| compound | case | functional | remark | result |
|---|---|---|---|---|
| Mo growth on Mo(110) by thermal ALD, half-cycle A: MoF6, half-cycle B: B2H6 | doses: 10 Pa for 2 s then 100 Pa for 10 s, with 5 s purges | a mean-field microkinetic model on rev-vdW-DF2 (worse than guessing on published processes) | this model missed its lab check; by-products leave only because the model's crowding weakens their binding; self-limited growth | net Mo atom uptake per ALD cycle at 300 °C 11 atoms/nm²; net Mo atom uptake per ALD cycle at 400 °C 14 atoms/nm² |
| thermally activated (plasma-free) ALD of MoSi2 on tetragonal MoSi2(112) with Si termination, exposures in the order Mo(C6H6)2, SiCl4, H2 | doses: 10 Pa for 2 s then 100 Pa for 10 s then 100 Pa for 10 s, with 5 s purges | a mean-field microkinetic model on rev-vdW-DF2 (worse than guessing on published processes) | this model missed its lab check; the model has no sink for the precursor's carbon, so any that stays limits growth; no growth of MoSi2; that may be false, as this functional puts deposition too far uphill; the lack of growth may be false, as a ligand can't leave in the model | net Mo atom uptake per ALD cycle at 100 °C 0.00 atoms/nm²; net Si atom uptake per ALD cycle at 100 °C 0.00 atoms/nm²; net Mo atom uptake per ALD cycle at 200 °C 0.00 atoms/nm²; net Si atom uptake per ALD cycle at 200 °C 0.00 atoms/nm² |
| thermal ALD of Mo3Si on Si-terminated Mo3Si(110) from MoI4, then SiH4 | doses: 10 Pa for 2 s then 100 Pa for 10 s, with 5 s purges | a mean-field microkinetic model on optB88-vdW//rev-vdW-DF2 (worse than guessing on published processes) | this model missed its lab check; growth from the precursor alone may be false; some by-products' volatility is assumed; unlimited, CVD-like growth from an endless supply of gas, off the film's composition, with solid MoI2 favoured | net Mo atom uptake per ALD cycle at 400 °C 3200 atoms/nm²; net Si atom uptake per ALD cycle at 400 °C 6500 atoms/nm² |